When the etch step (*Si)2(*SiH)SiI + HI(g) → (*Si)(*SiH)SiI2 + *SiH (HI breaking the Si-Si back bond) on (100) silicon with a 2×1 dimer reconstruction and every dimer atom singly H-terminated (1.18 nm² cell) is calculated with r2SCAN+rVV10 (remark: not checked against measurements), the reactant adsorption energy (negative if bound) is -0.19 eV, the ΔE_rxn from isolated reactants to product is 1.00 eV and the energy of reaction from isolated reactants to product at the most favorable site sampled is 0.12 eV.
When the reaction O-H* + SnMe4 → O-SnMe3* + CH4 (first ligand exchange) on hydroxylated rutile SnO2(110), with 4.7 terminal OH and 4.7 bridging OH per nm² (1.29 nm² cell) is calculated with r2SCAN+rVV10 (remark: not checked against measurements; sensitive to the slab's thickness), the adsorption energy before reaction (negative if bound) is -0.48 eV, the overall reaction energy, from separated reactants to separated products is -1.11 eV, the reaction energy from separated reactants to adsorbed products, before desorption is -1.30 eV and the desorption energy of the gaseous product is 0.19 eV.
When the etch step (*O)SiF3 + CH3F(g) → *OCH3 + SiF4(g) (CH3F breaking the last Si-O back bond; once the site has reacted with 1 HF) on α-quartz SiO2(0001) with 9.7 × 10¹⁴ F atoms/cm² (1.44 nm² cell) is calculated with HSE06-D3(BJ)//r2SCAN+rVV10 (remark: not checked against measurements), the reactant adsorption energy (negative if bound) is -0.21 eV.
We ran rev-vdW-DF2//r2SCAN+rVV10 on the reaction H(g) + NH2* → NH* + H2(g) (abstraction by a radical) at a surface C atom on otherwise H-covered diamond(111) (a neighbouring C bears H, 0.88 nm² cell) (remark: not checked against measurements) and found that its adsorption energy before reaction (negative if bound) is -0.17 eV, its overall reaction energy, from separated reactants to separated products is -0.35 eV, its reaction energy from separated reactants to adsorbed products, before desorption is -0.41 eV and its desorption energy of the gaseous product is 0.06 eV.
We ran RPBE//r2SCAN+rVV10 on the etch step (*N)2(*NH)Si(NH2) + HF(g) → (*N)(*NH)SiF(NH2) + *NH (HF breaking the Si-N back bond (to *N), with a neighbouring group of the surface as the proton's relay) on a-Si3N4 with 4.3 NH2/nm² and 4.3 NH/nm² (at the Si that starts bonded to N at 1.71, N at 1.71, N at 1.81 and N at 1.85 Å, whose 1.85 Å bond breaks, 1.16 nm² cell) (remark: not checked against measurements; a proton is already shared or passed in the adsorbed state; one patch of a glass that a learned potential made; one site of one small amorphous model; the surface is metastable, as it has a lower form) and found that its reactant adsorption energy (negative if bound) is -0.54 eV.
When the etch step (*Ge)GeF3 + HF(g) → *GeH + GeF4(g) (HF breaking the last Ge-Ge back bond) on Ge(111) with a monolayer of H (one on each outermost Ge atom) (1.25 nm² cell) is calculated with rev-vdW-DF2//r2SCAN+rVV10 (remark: not checked against measurements), the reactant adsorption energy (negative if bound) is -0.34 eV, the energy of the separated products relative to the separated reactants is 0.65 eV, the reaction energy from separated reactants to adsorbed products is 0.48 eV and the desorption energy of the gas-phase product is 0.17 eV.
When the reaction OH* + H2S → SH* + H2O (surface group's replacement) on hydroxylated anatase TiO2(001) with 4.7×10¹⁴ cm⁻² terminal OH groups (1.28 nm² cell) is calculated with ωB97M-V//r2SCAN+rVV10 (remark: not checked against measurements), the adsorption energy before reaction (negative if bound) is -0.39 eV, the overall reaction energy, from separated reactants to separated products is 0.68 eV, the reaction energy for the lowest-energy site found, between separated reactants and separated products is 0.52 eV, the reaction energy from separated reactants to adsorbed products, before desorption is 0.07 eV and the desorption energy of the gaseous product is 0.61 eV.
We ran r2SCAN+rVV10 on the reaction O-H* + Sn(NMe2)4 → O-Sn(NMe2)3* + HNMe2 (first ligand exchange) on hydroxylated monoclinic ZrO2(-111), with 4.5 bridging OH per nm² (1.33 nm² cell) (remark: not checked against measurements; includes a rearrangement of the surface) and found that its reactant adsorption energy (negative if bound) is -2.30 eV.
When the reaction H(g) + H* → H2(g) (abstraction by a radical) at a surface N adatom on AlN(0001)-(2×2):H with N adatoms (1.00 nm² cell) is calculated with HSE06-D3(BJ)//r2SCAN+rVV10 (remark: not checked against measurements), the adsorption energy before reaction (negative if bound) is -0.01 eV, the overall reaction energy, from separated reactants to separated products is 0.65 eV, the reaction energy from separated reactants to adsorbed products, before desorption is 0.58 eV and the desorption energy of the gaseous product is 0.07 eV.
When the ligand transfer F* + BI3 → I* + BFI2, which hands I to a top Al atom (originally bonded to 3 O and 3 F) on fluorine-passivated α-Al2O3(0001) with 15.3 fluorine atoms per nm² (1.37 nm² cell) is calculated with RPBE//r2SCAN+rVV10 (remark: not checked against measurements), the adsorption energy before reaction (negative if bound) is 0.22 eV and the overall reaction energy for the lowest-energy surface structure found, separated reactants to separated products is 1.38 eV.
We ran r2SCAN+rVV10 on the ligand transfer F* + CH3COOH → CH3COO* + HF, which hands CH3COO to a top Hf atom (originally bonded to 6 F) on HfF4(100) slab (1.52 nm² cell) (remark: not checked against measurements) and found that its adsorption energy before reaction (negative if bound) is -1.91 eV, its reaction energy from the separated reactants to the adsorbed products, before desorption is -1.06 eV and its overall reaction energy for the lowest-energy surface structure found, separated reactants to separated products is -0.82 eV.
When the ligand transfer F* + AlCl(CH3)2 → Cl* + AlF(CH3)2, which hands Cl to a top La atom (originally bonded to 9 F; already with 1 Cl in place of as many F) on LaF3(0001) slab (1.33 nm² cell) is calculated with HSE06-D3(BJ)//r2SCAN+rVV10 (remark: not checked against measurements), the adsorption energy before reaction (negative if bound) is -1.96 eV.
We ran RPBE//r2SCAN+rVV10 on the reaction HCl(g) → Cl* + H* (dissociative adsorption) at two atoms of one trimer (bare As and bare As) on clean InAs(111)B-(2×2) surface (1.92 nm² cell) (remark: not checked against measurements) and found that its adsorption energy before reaction (negative if bound) is 0.00 eV, its energy of reaction, from isolated reactants to product is 1.14 eV and its reaction energy for the lowest-energy site found, from separated reactants to product is 1.13 eV.
We ran RPBE//r2SCAN+rVV10 on the etch step PF3(g) → F (on 1 Si) + PF2 (on 1 C) (PF3 breaking its P-F bond) on bare 4H-SiC(11-20) surface (1.07 nm² cell) (remark: not checked against measurements) and found that its adsorption energy before reaction (negative if bound) is -0.04 eV and its reaction energy referenced to the separated reactants is -1.68 eV.
We ran HSE06-D3(BJ)//r2SCAN+rVV10 on the reaction O-H* + Si3H8 → O-SiH2(SiH3)* + SiH4 (first ligand exchange) on monoclinic HfO2(-111) bearing 2.3 terminal OH and 2.3 bridging OH per nm² (hydroxylated) (1.31 nm² cell) (remark: not checked against measurements) and found that its reactant adsorption energy (negative if bound) is -1.05 eV, its energy of the separated products relative to the separated reactants is -1.40 eV, its reaction energy from isolated reactants to adsorbed products (before desorption) is -1.95 eV and its desorption energy of the gas-phase product is 0.55 eV.
When the ligand transfer Cl* + Zn(C2H5)2 → C2H5* + ZnCl(C2H5), which hands C2H5 to a top Pd atom (originally bonded to 4 Cl) on α-PdCl2(110) (1.55 nm² cell) is calculated with HSE06-D3(BJ)//r2SCAN+rVV10 (remark: not checked against measurements), the adsorption energy before reaction (negative if bound) is -0.75 eV, the net reaction energy including product desorption, relative to the separated reactants is -0.21 eV, the reaction energy from the separated reactants to the adsorbed products, before desorption is -1.00 eV and the product desorption energy is 0.79 eV.
When the reaction CBr4(g) → CBr3* + Br* (dissociative adsorption; CBr3 goes to the Ga atom and Br to the N atom) at two bonded surface atoms (bare Ga and bare N) on clean GaN(10-10) (1.32 nm² cell) is calculated with HSE06-D3(BJ)//r2SCAN+rVV10 (remark: not checked against measurements), the adsorption energy before reaction (negative if bound) is -1.24 eV and the energy of reaction, from isolated reactants to product is -1.90 eV.
We ran HSE06-D3(BJ)//r2SCAN+rVV10 on the reaction Sb(CH3)3(g) → Sb(CH3)2* + CH3* (dissociative adsorption; Sb(CH3)2 goes to the Ga atom and CH3 to the As atom) at the two atoms of one dimer (bare Ga and bare As) on clean GaAs(001)-c(4×4)α (the dimer is the middle one of its block, 1.28 nm² cell) (remark: not checked against measurements) and found that its adsorption energy before reaction (negative if bound) is -1.47 eV and its energy of reaction, from isolated reactants to product is -1.43 eV.
When the ligand transfer F* + GeCl4 → Cl* + GeFCl3, which hands Cl to a top Al atom (originally bonded to 4 F and 2 O) on AlOF in amorphous form (1.39 nm² cell) is calculated with HSE06-D3(BJ)//r2SCAN+rVV10 (remark: not checked against measurements; one site of one small amorphous model; the starting site has a lower form), the adsorption energy before reaction (negative if bound) is -0.62 eV, the net reaction energy including product desorption, relative to the separated reactants is 0.37 eV, the reaction energy from the separated reactants to the adsorbed products, before desorption is -0.64 eV and the product desorption energy is 1.01 eV.
We ran RPBE//r2SCAN+rVV10 on the etch step (*Ge)(*Si)GeCl2 + Cl(g) → (*Ge)GeCl3 + *Si• (Cl• breaking the Ge-Si back bond, from the Ge side; once the site has reacted with 1 Cl2) on Si0.5Ge0.5(100)-(2×1), with one Cl on each dimer atom (at a site where one Ge atom starts bonded to Cl at 2.18, Cl at 2.27, Si at 2.44, Ge at 2.53 Å, 1.22 nm² cell) (remark: not checked against measurements; includes the strain of a crowded layer; one random arrangement of the alloy; without the halogen atom's spin-orbit coupling) and found that its adsorption energy before reaction (negative if bound) is -0.20 eV.
When the reaction Ga(CH3)3(g) → Ga(CH3)2* + CH3* (dissociative adsorption; Ga(CH3)2 goes to the P atom and CH3 to the In atom) at two top atoms that face each other across a trough (bare In and bare P) on clean InP(110) (1.47 nm² cell) is calculated with r2SCAN+rVV10 (remark: not checked against measurements), the reactant adsorption energy (negative if bound) is -1.23 eV and the reaction energy ΔE_r with respect to the isolated reactants is -1.17 eV.